DD-PBE0 on HSE06 geometries gives a Sc-on-Sn substitution (Sc_Sn) in rutile SnO₂ (charge +1, spin 1, about C2v symmetry, nucleus: Sn with 6 O at 2.00 to 2.18 Å, 2.18 Å from the atom with the most spin, mean of 2 alike) a net spin on the atom (in its Voronoi cell) of -0.006 electrons.